DFT results

Formula & Space group & System & Functional & Remark & Result \\
\hline
OH-terminated amorphous TiO$_2$ (4.1 OH nm⁻²) & - & bis(cyclopentadienyl)dimethylhafnium adsorbed, 1.46 nm² supercell, gas pressure 10 Pa & transition-state theory on HSE06-D3(BJ)//r²SCAN+rVV10 & not checked against measurements; one patch of a glass that a learned potential made & log10 θ$_{mol}$,eq (fractional, non-reactive) at 250 °C -2.0 \\
alpha-quartz SiO$_2$ & P3$_2$21, No. 154 & substitutional aluminum impurity at the silicon site neighboring a substitutional fluorine impurity at the oxygen site, charge +1, spin 1/2, about C1 symmetry, nucleus: Si with 4 O at 1.59 to 1.65 Å, 1.65 Å from the atom with the most spin & r²SCAN on HSE06 geometries & HSE06, which gave the structure, may spread the hole too far & Voronoi atomic spin population ρ -0.010 electrons \\
O vacancy close to the Ge(001)/Al$_2$O$_3$ interface & - & depth 1.4 Å in a-Al$_2$O$_3$ from interface 1, top Ge(001) face/Al$_2$O$_3$, site bound to 1 Ge and 1 Al & r²SCAN & one site in one model; includes a wider rearrangement of the stack; the carrier is trapped on other atoms nearby; not converged with the cell's size; a lower structure may be missing; the same calculation in HSE06 missed its lab check & effective correlation energy U_eff at charge state +1 -0.67 eV \\
the aqueous oxidation of the Si-H bond of SiHF2-H by H2O2 & - & 3 further explicit waters, etchant at 1 mol/L, multistep oxidation & DLPNO-CCSD(T)/CBS//B3LYP-D4 plus ωB97M-V/SMD solvation & this method missed its lab check & ΔG‡(25 °C, largest rise from reactants or any earlier minimum) 88.2 kJ mol⁻¹; log10 of the Eyring rate constant per bond (s⁻¹) at 25 °C and 1 M etchant -2.7 \\
charge-compensated La/Y co-doped polar orthorhombic HfO$_2$ (Pca2_1) with La on 6.25% and Y on 6.25% of cation sites and vacancies on 3.12% of O sites & - & unstressed, one Hf$_{28}$La$_2$Y$_2$O$_{62}$ special quasi-random structure, single-domain, long axis labelled 1, positive 3 along the polarization relative to the fluorite parent phase & r²SCAN & not checked against measurements & piezoelectric modulus e$_{33}$ -0.86 C/m2; piezoelectric modulus e$_{31}$ -0.57 C/m2; piezoelectric modulus e$_{32}$ -1.02 C/m2; piezoelectric modulus e$_{15}$ -0.03 C/m2; piezoelectric modulus e$_{24}$ 0.75 C/m2 \\
gas-phase ion-pair formation e⁻ + Li(MeCp) → Li⁺ + MeCp⁻ + e⁻ & - & - & PBE0-D3(BJ)//ωB97X-D3(BJ) & not checked against measurements & thermodynamic threshold energy at 0 K 7.37 eV \\
monoclinic ZrO$_2$(-111) hydroxylated to 4.5 bridged OH groups/nm² & - & surface Zr atom (bonded to 7 O, and to F of the adsorbate; 0.9 Å below the adsorbate-free surface's top heavy atom) beside reacted XeF2 (split into Xe (with no bond to the surface) and 2 × F (on Zr)), coverage = 0.75/nm2 & r²SCAN ΔSCF on r²SCAN+rVV10 geometries & its lab check passed, but had no case like this; other products may be lower; less sure for a transition metal in a compound & zirconium 3d5/2 core-electron binding energy shift (ΔCEBE) from the same level in the substrate 0.33 eV; Zr 3d5/2 CLS in the initial-state approximation, relative to the substrate peak 0.04 eV; final-state (screening) contribution to the Zr 3d5/2 binding energy shift from the substrate line 0.29 eV \\
Cu(111) (clean surface) & - & reaction [C6H6N]* + Ru(EtCp)2 → EtCp* + [C6H6N]Ru(EtCp) (Ru(EtCp)2 = bis(ethylcyclopentadienyl)ruthenium) at a full inhibitor layer of aniline (bound by aniline → C6H6N* + ½ H2; 5.4 per nm²), 1.48 nm² supercell, gas pressure 10 Pa & transition-state theory on r²SCAN+rVV10 & not checked against measurements; a surface atom is drawn up, over an unknown barrier; from a constrained structure, not a true saddle; the final products' energy is unknown; with estimated vibrations & log10 of the net rate per site in s⁻¹ at 150 °C, ignoring competing reactions -34.0; log10 of the net rate per site in s⁻¹ at 250 °C, ignoring competing reactions -27.6; log10 of the net rate per site in s⁻¹ at 350 °C, ignoring competing reactions -23.2 \\
ferroelectric Pca2_1 ZrO$_2$(001) film sandwiched between V(110) electrodes under short-circuit conditions & - & 8 cation monolayers, bcc vanadium epitaxially strained to the film, atomically sharp interfaces, single domain, P measured from cubic fluorite & HSE06 band edges on the r²SCAN+rVV10 line-up & this method missed its lab check; a band edge is near the Fermi level in r2SCAN+rVV10, so carriers may spill into the film & E$_C$ − E$_F$ at the interface that the polarisation points away from 1.31 eV; electron barrier height for polarization directed toward the interface 0.66 eV; p-type SBH (polarization away from the interface) 4.25 eV; hole injection barrier at the electrode to which the polarization points 4.90 eV \\
formation of SiF(CH$_3$)$_3$ and H$_2$O from Si(OH)(CH$_3$)$_3$ and HF in aqueous solution & - & 1 M undissociated species in pure water, implicit solvent only & PBE0-D3(BJ)/SMD//B3LYP-D4 & checked against only a few measurements; the continuum hydrates HF too weakly & ΔG of reaction (25 °C) -42.7 kJ mol⁻¹ \\
subsurface oxygen occupying an interstitial position in Al-terminated RuAl(100) & - & O coverage of 1.4 atoms/nm², most favorable site at most 2.15 Å beneath the surface & rev-vdW-DF2 & - & maximum host-atom displacement 0.61 angstrom; E$_{strain}$(host) 1.58 eV \\
an isolated pair of neutral Nb and Ta atoms & - & lowest electronic state found, head-on collision, by centre-of-mass energy & scalar-relativistic r²SCAN & not checked against measurements; lacks spin-orbit coupling, which matters here & closest-approach distance at 1 eV 1.701 angstrom; closest-approach distance at 3 eV 1.650 angstrom; closest-approach distance at 10 eV 1.532 angstrom; closest-approach distance at 30 eV 1.368 angstrom; closest-approach distance at 100 eV 1.146 angstrom \\
gaseous As(OMe) & - & name: methoxoarsenic & ωB97X-D3(BJ) & - & Hirshfeld charge of the arsenic atom 0.14 e; Hirshfeld (stockholder) charge of coordinated methoxide -0.14 e; Hirshfeld atomic spin population of arsenic 1.77; OCH3 group spin population (Hirshfeld) 0.23 \\
dangling bond on an N atom bonded to two Si atoms close to the interface of nitrided SiO$_2$ with Si(001) & - & 1.9 Å into the amorphous SiO2 from interface 2, total charge -1, reaction: N-H + H in a bond of the channel → bare N + H2 & r²SCAN + transition-state theory with a kT/h prefactor & one path at one site in one model; the bonds that change differ from those named; not checked against measurements & log10 of the forward rate constant (s⁻¹) from the ZPE-corrected barrier at 125 °C 0.0; log10 of the forward rate constant (s⁻¹) from the ZPE-corrected barrier at 400 °C 5.5 \\
amorphous InGaZnO_x (In/Ga/Zn molar ratio 1/1/4) & - & Zn atom (bonded to 4 O; 2.80 Å from the defect) at interstitial H (charge +1; as a hydroxyl; nearest metals Zn at 2.4 Å, Zn at 2.4 Å, Zn at 2.5 Å, Zn at 2.7 Å and Zn at 2.8 Å) & r²SCAN & such values missed their lab check; a learned potential made the glass & ⁶⁷Zn NQCC (C_Q) 22.7 MHz; electric field gradient asymmetry parameter 0.51 \\
zinc-blende Si$_{0.5}$Ge$_{0.5}$ & - & carbon interstitial, ordered alloy, total magnetic moment 1 μB for q = +1 and 0 μB for q = 0 & DD-r²SCAN & - & transition level ε(0/+) measured from the VBM 0.27 eV; transition level ε(0/+) measured down from the CBM 0.82 eV \\
amorphous InGaZnO_x (In/Ga/Zn molar ratio 5/1/6) & - & O atom (bonded to 4 In; 2.62 Å from the defect) at an O vacancy (charge 0; the missing O was bonded to 4 In; nearest metals In at 1.5 Å, In at 2.1 Å, In at 2.2 Å, In at 2.6 Å and Zn at 3.7 Å) & LAK on r²SCAN geometries & such values missed their lab check; a learned potential made the glass & NQCC C_Q for ¹⁷O 2.65 MHz \\
N3≡Ga• dangling bond near the SiO$_2$/GaN polar-face interfaces & - & 0.7 Å into the GaN from interface 1, the Ga face, (0001), of GaN against SiO2, total charge 0, reaction: Ga-H + H′2 → Ga-H′ + HH′ & HISS & one path at one site in one model; an end point may not be fully relaxed; not checked against measurements & initial-state energy relative to the isolated neutral passivated site and gas-phase H$_2$ 0.51 eV \\
substitutional B at the Ti site 1.3 Å below the Al-terminated γ-TiAl(110) surface & - & indexing convention: 4 atoms per unit cell & r²SCAN+rVV10 on rescaled rev-vdW-DF2 geometries & the same calculation in rev-vdW-DF2 missed its lab check on pure metals; the slab may have a lower magnetic state; metastable, as a structure with a displaced host atom lies lower & substitutional incorporation energy (B source: gaseous BH$_3$ minus 3/2 H$_2$, Ti sink: crystalline Ti) 1.06 eV; segregation energy relative to the equivalent site 4.2 Å below the surface (negative if this site is favored) 0.17 eV \\
the reaction Al(N(CH3)2)2* → Al(N(CH3)2)* + N(CH3)2* on Al-terminated Al3Ti(110) & - & - & harmonic transition-state theory on rev-vdW-DF2 & this method missed its lab check on barriers & log10(k$_f$/s⁻¹) at 200 °C 1.7; log10(k$_f$/s⁻¹) at 300 °C 3.9; log10(k$_f$/s⁻¹) at 400 °C 5.4; log10 of the reverse rate constant in s⁻¹ at 300 °C, per site at unit coverages 9.0 \\
alpha-SnO & P4/nmm & Gd on Sn's site, with the pure elements as reservoirs & r²SCAN+rVV10 with HSE06 band edges & an unsure finite-size correction; the guest's 4f shell is frozen; not checked against measurements & defect formation energy E^f for a mid-gap Fermi level -3.79 eV; preferred defect charge q with the electron chemical potential at mid-gap 1 e \\
amorphous InGaZnO_x (In/Ga/Zn molar ratio 3/1/1) & - & Zn atom (bonded to 4 O; 3.96 Å from the defect) at interstitial H (charge -1; as H on metal; nearest metals Zn at 1.6 Å, Zn at 1.7 Å, In at 2.6 Å, In at 2.7 Å and In at 3.5 Å) & HSE06 on r²SCAN geometries & such values missed their lab check; a learned potential made the glass; usually not the lowest form at this charge; includes a lasting rearrangement of the glass & ⁶⁷Zn NQCC (C_Q) 14.6 MHz \\
vacancy-compensated Nd-doped HfO$_2$ (monoclinic, P21/c) with 12.5% Nd on cation sites and 3.12% vacancies on O sites & - & cell and ions relaxed to zero stress, single Hf$_{28}$Nd$_4$O$_{62}$ SQS cell & GGA-PBEsol & - & ε$_r$^S (static, mean) 18.7; smallest principal component of the clamped static dielectric tensor 16.0; intermediate principal static dielectric constant (strain-clamped) 19.2; highest principal component of the static clamped-strain permittivity 20.8 \\
an isolated pair of neutral Zr and I atoms & - & lowest electronic state found, head-on collision, by centre-of-mass energy & scalar-relativistic ωB97M-V & not checked against measurements & closest-approach distance at 1 eV 2.064 angstrom; closest-approach distance at 3 eV 1.983 angstrom; closest-approach distance at 10 eV 1.809 angstrom; closest-approach distance at 30 eV 1.574 angstrom; closest-approach distance at 100 eV 1.257 angstrom; closest-approach distance at 300 eV 0.967 angstrom \\
gaseous ZrCpH2⁻ & - & triplet, anion of: (cyclopentadienyl)dihydridozirconium & ωB97X-D3(BJ) & - & H–Zr–H valence angle 111 degrees \\
breakup of surface-bound CH$_3$NCH into surface-bound CH$_3$NC and H fragments on (021)-oriented, Si-terminated C49 TiSi$_2$ (crystal axes chosen so that a < c < b) & - & - & rev-vdW-DF2 & not checked against measurements & Δ$_r$E for separately adsorbed species 0.24 eV \\
reaction in which H$_2$O$_2$ in water oxidizes the gallium–arsenic bond of the GaAs model cluster GaCl$_2$(H$_2$O)-AsH$_2$ & - & 1 M etchant, +3 explicit H2O, multi-step oxidation & LC-ωPBE-D3(BJ)/SMD//B3LYP-D4 & this method missed its lab check; includes the metal's uptake of water; the metal may hold too few waters & G$_{rel}$ of the reactant complex (RC) at 25 °C, with the infinitely separated reactants set to zero 8.9 kJ mol⁻¹; Gibbs energy of the first transition state relative to the separated reactants (As-O forms, O-O breaks and 3 H transfers, 25 °C) 120.0 kJ/mol; Gibbs energy of the intermediate relative to the separated reactants (with the bond whole and no new group other than water on the metal after the oxidant has split, 25 °C) -284.7 kJ/mol; Gibbs energy ΔG of the post-reactive complex relative to the reactants at infinite separation (25 °C) -314.1 kJ mol⁻¹ \\
CrB-type HfNi & - & at the r2SCAN equilibrium geometry, lattice constants ordered a < c < b & HSE06 + Boltzmann transport with a constant mean free path & the same calculation in r2SCAN missed its lab check & effective carrier density derived from the magnitude of the averaged Hall coefficient at 295 K 13.3 ×10²² cm⁻³; 295 K Hall mobility per nm of MFP 0.312 cm2/V·s \\
reaction Rh(C2H4)2(Cp)* → Rh(cyclo[CCHCHCHCH])(C2H4)2* + H* on Rh(111) precovered with 5.1 O per nm² & - & cell cross-section 1.57 nm^2 & harmonic transition-state theory on rev-vdW-DF2 & this method missed its lab check on clean surfaces' barriers; may be too fast, as any rise to the separated fragments isn't counted & log10(k$_f$/s⁻¹) at 200 °C 9.3; log10(k$_f$/s⁻¹) at 300 °C 9.8; log10(k$_f$/s⁻¹) at 400 °C 10.3 \\
isolated Ni atom on a suspended pristine 1H-MoSe$_2$ monolayer & - & - & HSE06+rVV10 on r²SCAN+rVV10 geometries & not checked against measurements & penetration barrier through the sheet from the landing site 1.38 eV \\
interstitial oxygen at an asymmetric grain boundary in bcc molybdenum (Σ23, 40.5°, (5 -14 3)∥(-5 -13 6)) & - & site ranked 17 of 86 by stability with a machine-learned interatomic potential (1 = most stable), 0.66 solute atoms/nm² & PBEsol + Landauer transport & the same calculation in r2SCAN missed its lab check on pure metals' clean boundaries & segregation-induced change in GB specific resistance 0.046 fΩ m²; RA 0.938 fΩ m²; mean electron reflectivity seen from the (5 -14 3) grain 54.3 %; mean electron reflectivity seen from the (-5 -13 6) grain 53.8 %; specific Landauer conductance (per unit area) 0.5768 ×10¹⁵ S/m² \\
Ruddlesden-Popper phase Sr$_3$Ti$_2$O$_7$ with 2 La-for-Sr and 2 Al-for-Ti substitutions per 2 formula units & - & lowest arrangement found, stress-free, space group Cmcm & HSE06 on r²SCAN+rVV10 geometries & not checked against measurements & calculated bandgap 4.6 eV \\